[PET-MAD-S 1.6+D3(BJ) (machine-learned potential)] Li2O (Pnma), -1.5% uniaxial strain along [001]: energy relative to the unstrained structure = 0.826 meV atom⁻¹, longitudinal stress in uniaxial tension (+) or compression (−) = -2.485 GPa
[rigid-ion Morse (force field)] tetragonal BaSrTi2O6 (P4/mmm), under biaxial strain of +1.6% in the (001) plane, other dimensions fixed: energy relative to the unstrained structure = 6.971 meV atom⁻¹, avg. in-plane stress (+ = tension) = 5.355 GPa
[r2SCAN meta-GGA] orthorhombic PdSn4 (Ccce), uniaxial strain ∥ [100]: +3%, transverse dimensions constant: energy relative to the unstrained structure = 7.391 meV atom⁻¹, longitudinal stress in uniaxial tension (+) or compression (−) = 3.031 GPa
[r2SCAN meta-GGA] quaternary Heusler MnFeCoGa (F-43m), -0.75% (001) biaxial strain (remark: doubtful): energy relative to the unstrained structure = -14.79 meV atom⁻¹
[PET-OMAD-S (machine-learned potential)] Li3N (P6/mmm), -1% biaxial strain in the (0001) plane: energy relative to the unstrained structure = 1.081 meV atom⁻¹, avg. in-plane stress (+ = tension) = -1.662 GPa
[DFT (PBEsol)] rhombohedral Sn7S2Se2Te3 (R-3m), +1.2% (0001) biaxial strain: energy relative to the unstrained structure = 1.798 meV atom⁻¹, avg. in-plane stress (+ = tension) = 0.892 GPa
[PET-OMat-S (machine-learned potential)] monoclinic InAuAs2 (C2/m), +1.6% (001) biaxial strain: energy relative to the unstrained structure = 3.344 meV atom⁻¹, avg. in-plane stress (+ = tension) = 1.383 GPa
[DFT (PBEsol)] double perovskite LiLa2NbO6, under uniaxial strain of -0.5% in the [001] direction: energy relative to the unstrained structure = 0.164 meV atom⁻¹, longitudinal stress in uniaxial tension (+) or compression (−) = -0.722 GPa